Si(100)-(2×1), with one Cl on each dimer atom, etch step (*Si)2(*SiCl)SiCl + H2O(g) + H2O(g) → (*Si)2(*SiCl)Si(OH) + HCl(g) + H2O(g) (H2O replacing Cl, with a second H2O as the proton's relay), 1.18 nm² cell by RPBE//r2SCAN+rVV10 (remark: r2SCAN+rVV10 missed its lab check on barriers) -> activation barrier (from the start of the path) 0.50 eV
α-quartz SiO2, complex formed by O-site F and Si-site Sn (F_{O}–Sn_{Si}), charge state 0, C1 symmetry by RPBE at r2SCAN's lattice -> bond length F-Si (at the defect) 1.594 Å
amorphous In2O3 (a-In2O3), O atom (of a hydroxyl; neighbours In at 2.22 Å (which has 6 O), In at 2.25 Å (6 O), In at 2.27 Å (6 O); H at 0.985 Å; 0.98 Å from the defect) at interstitial H (charge +1; as a hydroxyl; nearest metals In at 2.4 Å, In at 2.7 Å, In at 2.8 Å, In at 2.9 Å and In at 3.7 Å), broadening = 1 eV, energy calibrated to expt. ZnO peak by LAK with a full core hole on r2SCAN geometries (remark: such values missed their lab check; a learned potential made the glass) -> onset of the O K-edge absorption (where the cross-section reaches 0.25 Mb) 533.30 eV, centroid of the O K-edge absorption (over 528 to 548 eV) 539.27 eV, peak energy of the O K-edge absorption (1st of 2 peaks) 535.4 eV, peak energy of the O K-edge absorption (2nd of 2 peaks) 539.9 eV
Bi3SbTe6 [R-3m, #166], Te-site Sn (Sn_{Te}), chemically ordered alloy, 6c position with a first shell of 3 Bi at a mean radius of 3.07 Å by r2SCAN+rVV10 with HSE06 band edges (remark: this method missed its lab check on levels) -> zero phonon line (electron capture at charge +4) 0.40 eV, relaxation energy (electron capture at charge +4) 0.12 eV, mean phonon energy (electron capture at charge +4) 10 meV, lower bound on the Huang Rhys factor (electron capture at charge +4) 11.9, classical barrier to nonradiative capture (electron capture at charge +4) 0.16 eV, emission width at 300 K (electron capture at charge +4) 0.19 eV
Pd [Fm-3m], interstitial I, under 1 bar each of HI and H2, if no compound forms by r2SCAN+rVV10 on rescaled r2SCAN geometries (remark: not checked against measurements; run without spin, though r2SCAN would give the crystal moments; the small cell strains the interstitial, raising its energy) -> log10 of the solubility in I atoms per host atom (100 °C) -62.1, log10 of the solubility in I atoms per host atom (400 °C) -36.5, log10 of the solubility in I atoms per host atom (800 °C) -24.5
transition state of the gas-phase protolysis Pt(CH3)2(cod) + CH3SH → Pt(CH3S)(CH3)(cod) + CH4, singlet path; cod: 1,5-cyclooctadiene by ωB97X-D3(BJ) -> H-C distance (forming bond) 1.50 Å, H-C Mayer bond order (forming bond) 0.32
monoclinic ZrO2, complex formed by Zr-site Nb and a vacant O site (Nb_{Zr}–Va_{O}), charge-state-specific ground-state geometry by r2SCAN (remark: the supercell may bias an open shell's anisotropy; not checked against measurements) -> lowest principal value of the elastic dipole (positive if it expands the crystal) (charge -1, Fermi level at the valence band top) -2.3 eV, middle principal value of the elastic dipole (positive if it expands the crystal) (charge -1, Fermi level at the valence band top) -2.0 eV, highest principal value of the elastic dipole (positive if it expands the crystal) (charge -1, Fermi level at the valence band top) 3.2 eV
gaseous CoOI2, name: diiodooxocobalt by binary-encounter-Bethe (BEB) theory on G0W0 levels//ωB97X-D3(BJ) (remark: not checked against measurements; a ground state's spin is unsure) -> total electron-impact ionization cross section at 70 eV 14.6 Å², total electron-impact ionization cross section at 100 eV 14.2 Å², total electron-impact ionization cross section at 200 eV 11.4 Å², total electron-impact ionization cross section at 500 eV 6.93 Å², total electron-impact ionization cross section at 1000 eV 4.28 Å²
clean α-Al2O3(0001) surface, Si atom (in Cl2Si; bonded to 2 Cl, and to 3 O of the surface) of the adsorbed product of the step SiCl3* → SiCl2* + Cl* (earlier: Si2Cl6 dissociates at its bond to SiCl3; SiCl3 = trichlorosilyl), 0.73 nm⁻² coverage by r2SCAN+rVV10 (remark: the product may have lower forms) -> shortest bond length Si-Cl 2.17 Å, longest bond length Si-Cl 2.35 Å, shortest bond length Si-O (to the surface) 1.64 Å, longest bond length Si-O (to the surface) 1.74 Å, height above the adsorbate-free surface's top heavy atom 0.8 Å
GeO2 on Ge(001), O atom (bonded to 1 H at 1.00 Å and 2 Ge at 1.81 to 2.06 Å; bonded to the added H; 1.9 Å into the amorphous GeO2 from the interface) at interstitial H (charge -1; 1.0 Å into the amorphous GeO2 from the interface) in a stack by HSE06 ΔSCF (remark: atoms' shifts narrowly missed their lab check; one small model of the interface; includes a wider rearrangement of the stack; atoms move off their sites; the H stays a proton, with its electrons on the stack's own atoms) -> core-level O 1s binding-energy shift (relative to the mean line inside the amorphous GeO2 without the defect) -0.18 eV
GaAs [F-43m, #216], uniaxial tension along [100] superimposed on a constant hydrostatic pressure of 8 GPa, other stress components relaxed, stress and strain relative to the hydrostatic state by r2SCAN (remark: past the first instability in r2SCAN) -> transverse strain (along [010], at 25% tensile strain) -6.2 %
Co_2 cluster on 1L-MoTe2 by r2SCAN+rVV10 (remark: this method missed its lab check; reactions weren't searched for, so a lower one may exist) -> energy of a form that breaks surface bonds, relative to the lowest intact form -1.67 eV
amorphous In-Ga-Zn oxide (In:Ga:Zn = 1:3:6), O atom (bonded to 2 Ga and 1 Zn; 2.92 Å from the defect) at an O vacancy (charge 0; the missing O was bonded to 1 Ga and 3 Zn; nearest metals Zn at 1.5 Å, Ga at 2.2 Å, Zn at 2.4 Å, Zn at 2.6 Å and Ga at 3.1 Å) by LAK on r2SCAN geometries (remark: such values missed their lab check; a learned potential made the glass; it may ionize in a larger cell) -> quadrupole coupling C_Q of ¹⁷O 3.74 MHz
GaSb, Zn interstitial defect (Zn_{i}), uncharged by r2SCAN -> distance from Zn to Ga (the 4 nearest Ga) 2.72 Å, stretching force constant between Zn and Ga (the 4 nearest Ga) 1.6 eV/Å², distance from Zn to Sb (the 6 nearest Sb) 3.10 Å, stretching force constant between Zn and Sb (the 6 nearest Sb) 1.0 eV/Å²
the gas-phase oxygen transfer NbHCp2 + N2O → NbH(O)Cp2 + N2 by ωB97X-D3(BJ) -> reaction entropy at 298 K and 1 bar -4.1 J/(mol K), zero-point contribution to the reaction enthalpy -1.5 kJ/mol
additional indium atom in the amorphous La2O3 matrix, q = 0, average of the lowest-energy sites of the cells by r2SCAN+rVV10 on r2SCAN geometries (remark: not checked against measurements; a learned potential made the glass; the glass settled further in some cells; charge or spin leaves the guest in some cells) -> solution energy (against bulk In) 0.23 eV, solution energy (against a free In atom) -2.42 eV
bare GaN(10-10) surface with no adsorbates, band of the rock of CH3 bonded to N (mixed with the antisymmetric N-C stretch of CH3 bonded to N; the 2nd highest in wavenumber of 3 such; 10 modes per cell) at the reacting site after the step Hf(NMe2)4 → Hf(NMe2)3* + NMe2*, supercell cross-section 1.0 nm² by r2SCAN+rVV10 (remark: the product may have lower forms) -> harmonic wavenumber (intensity-weighted mean) 1142 cm-1, harmonic wavenumber with D in place of H 946 cm-1
Ga_Si near the Si3N4/Al0.25Ga0.75N polar-face interfaces, 2.8 Å into the amorphous Si3N4 from interface 2, the N face, (000-1), of Al0.25Ga0.75N against Si3N4, at a site bonded to 4 N by HSE06 (remark: one site in one model; one charge is only metastable; the glass itself may hold the carrier; not converged with the cell's size; this method missed its lab check) -> transition level above valence band of amorphous Si3N4 (-2/-3) 3.67 eV, transition level below conduction band of amorphous Si3N4 (-2/-3) 0.78 eV
ordered Hf0.5Zr0.5O2 [Pc, #7], complex formed by Hf-site Si and a vacant O site (Si_{Hf}–Va_{O}), polar orthorhombic phase, Hf and Zr in alternate (001) planes, charge +1, spin 1/2, on the O site with 2 Hf and 2 Zr at a mean 2.19 Å, about C1 symmetry, nucleus: O with 2 Zr at 2.05 to 2.10 Å and 1 Hf at 2.14 Å, 5.09 Å from the atom with the most spin by PBEsol on HSE06 geometries (remark: this charge is never the stable one) -> isotropic ¹⁷O hyperfine coupling a -7.76 MHz, axial ¹⁷O hyperfine coupling b (A∥ = a + 2b) -2.11 MHz, quadrupole coupling eQVzz/h of ¹⁷O 1.56 MHz, net spin on the atom (in its Voronoi cell) 0.015 electrons
reaction Ni(CH2CHCH2)(Cp)* → Ni(CH2CHCH)(Cp)* + H* on Si-terminated NiSi2(111) precovered with 5.2 CH3 per nm², cell cross-section 1.15 nm^2 by rev-vdW-DF2 (remark: this method missed its lab check on clean surfaces' barriers) -> activation barrier from the adsorbed reactant 1.27 eV, energy of the transition state relative to the gas-phase reactant 0.55 eV
a-GaZnO (Ga:Zn = 1:1), Zn atom (bonded to 4 O at 1.91 to 2.14 Å), no defects, quench #8 by HSE06 on r2SCAN geometries (remark: such values missed their lab check; a learned potential made the glass) -> quadrupole coupling C_Q of ⁶⁷Zn 29.0 MHz
3C-SiC [F-43m], Mg on Si's site, 3C polytype, charge -1, spin 1/2, about C3v symmetry, nucleus: Si with 4 C at 1.88 to 1.89 Å, 3.38 Å from the atom with the most spin, mean of 3 alike by DD-PBE0 on HSE06 geometries -> net spin on the atom (in its Voronoi cell) -0.001 electrons
clean GaN(10-10), with one Sc atom in the nearest like top site that isn't bonded to the site, reaction Ga(CH3)3(g) → Ga(CH3)2* + CH3* (dissociative adsorption; Ga(CH3)2 goes to the N atom and CH3 to the Ga atom) at two bonded surface atoms (bare Ga and bare N), 1.32 nm² cell by HSE06-D3(BJ)//r2SCAN+rVV10 (remark: not checked against measurements) -> adsorption energy before reaction (negative if bound) -2.20 eV, reaction energy (from the separated reactants to the product) -2.70 eV
Ca,Nb co-doped antipolar orthorhombic Pbca HfO2 with 6.25% Ca and 12.5% Nb on the cation sites, zero pressure, one Hf26Nb4Ca2O64 SQS by PBEsol (remark: not checked against measurements) -> energy relative to the polar Pca21 phase -14.0 meV per formula unit